Computed values

With PBEsol on rescaled r²SCAN geometries (VASP), we obtain for substitutional Hf on the Ge site at the (111) intrinsic stacking fault in Ge (#227) (in the q = 0 charge state) (remark: not checked against measurements) a segregation energy at the site closest to the fault plane (negative = bound) of -0.240 eV.
With r²SCAN (VASP), we obtain for Sb on Al's site at the coherent twin boundary on (111) in Al (Fm-3m) (remark: not checked against measurements) a segregation energy at the site closest to the fault plane (negative = bound) of -0.110 eV.
Calculations on substitutional Mn on the Pt site at the (111) intrinsic stacking fault in Pt (#225) with r2SCAN (remark: not checked against measurements) yield a segregation energy at the site closest to the fault plane (negative = bound) of 0.012 eV and a ΔE_seg (most favorable site near the fault, negative = segregation favored) of -0.054 eV.
With r2SCAN, we obtain for N_C at the (111) extrinsic stacking fault in SiC (#216) (in the q = +1 charge state) (remark: not checked against measurements) a dopant segregation energy at the site closest to the fault plane, taken from the side of the polar fault with the lower dopant energy, negative values meaning segregation is favored of 0.157 eV and a minimum segregation energy over sites near the planar fault, for the side of the polar fault on which the defect has the lower energy, negative if bound to the fault of 0.035 eV.
With RPBE on r²SCAN geometries, we obtain for Ta substituting for Ni at the (112) antiphase boundary in NiAl (#221) (rigid-body shift (1/2)[11-1]) (remark: not checked against measurements; may be too low, as whole planes slid) a segregation energy at the site closest to the fault plane (negative = bound) of -1.219 eV.
With PBEsol on r²SCAN geometries, we obtain for substitutional Sb on the Ga site at the (111) intrinsic stacking fault in GaN (#216) (in the q = 0 charge state) (remark: not checked against measurements) a segregation energy at the site closest to the fault plane (negative = bound) of 0.023 eV and a ΔE_seg (most favorable site near the fault, negative = segregation favored) of -0.026 eV.
With HSE06 on r²SCAN geometries, we obtain for Te on P's site at the antiphase boundary on (110) in InP (F-43m) (after sliding sideways from the ideal structure, charge +1) (remark: not checked against measurements; the reference site may not be converged) a segregation energy at the site closest to the fault plane (negative = bound) of 0.345 eV and a ΔE_seg (most favorable site near the fault, negative = segregation favored) of 0.028 eV.
Calculations on Ag in place of one Ru atom 0.2 Å below the Ru/Si-terminated CsCl-type RuSi(110) surface with r²SCAN+rVV10 on rescaled rev-vdW-DF2 geometries (remark: the same calculation in rev-vdW-DF2 missed its lab check on pure metals; reference state: run without spin, though it may be magnetic) yield a solute segregation energy (zero at the corresponding site 4.2 Å deep, negative where this site is more stable) of -2.22 eV.
Calculations on substitutional F on the Se site at the (111) intrinsic stacking fault in ZnSe (#216) (in the q = +1 charge state) with r2SCAN (remark: not checked against measurements) yield a dopant segregation energy at the site closest to the fault plane, taken from the side of the polar fault with the lower dopant energy, negative values meaning segregation is favored of -0.015 eV and a minimum segregation energy over sites near the planar fault, for the side of the polar fault on which the defect has the lower energy, negative if bound to the fault of -0.023 eV.
With r²SCAN (VASP), we obtain for substitutional In on the Al site at the (111) intrinsic stacking fault in AlP (#216) (in the q = 0 charge state) (remark: not checked against measurements) a segregation energy at the site closest to the fault plane (negative = bound) of -0.017 eV and a ΔE_seg (most favorable site near the fault, negative = segregation favored) of -0.019 eV.
With r²SCAN+rVV10 on rescaled rev-vdW-DF2 geometries, we obtain for a single P-for-Nb substitution 1.2 Å under the terminating Si plane of NbSi2(10-12) (P does not stay on-site when relaxed) (remark: the same calculation in rev-vdW-DF2 missed its lab check on pure metals; reference state: metastable, as a structure with a displaced host atom lies lower) a solute segregation energy (zero at the corresponding site 4.1 Å deep, negative where this site is more stable) of -2.09 eV.
With PBEsol on r²SCAN geometries, we obtain for Se replacing Ru at the coherent twin interface with (10-12) twin plane in Ru (#194) (remark: not checked against measurements; the reference site may not be converged) a segregation energy at the smaller site in the fault plane (negative = bound) of -1.153 eV.
Calculations on substitutional Mg at a top-layer Si site of the Si-terminated IrSi(011) surface (c > a > b cell setting) with rev-vdW-DF2 (remark: this method missed its lab check on pure metals; reference state: a whole plane shifted sideways, so it may depend on the slab's size) yield a solute segregation energy (zero at the corresponding site 4.5 Å deep, negative where this site is more stable) of -1.23 eV.
Calculations on Ag substituting for Os at the I2 intrinsic stacking fault on (0001) in Os (#194) with PBEsol on r²SCAN geometries (remark: not checked against measurements; the reference site may not be converged) yield a segregation energy at the site closest to the fault plane (negative = bound) of -0.717 eV.
With RPBE on r²SCAN geometries, we obtain for Bi_Cu at the (111) extrinsic stacking fault in Cu (#225) (remark: not checked against measurements) a segregation energy at the site closest to the fault plane (negative = bound) of -0.091 eV.
Calculations on Y replacing Ga at the coherent twin interface with (111) twin plane in GaSb (#216) (rotation-type twin, total supercell charge 0) with PBEsol on r²SCAN geometries (remark: not checked against measurements) yield a segregation energy at the site closest to the fault plane (negative = bound) of -0.087 eV and a ΔE_seg (most favorable site near the fault, negative = segregation favored) of -0.103 eV.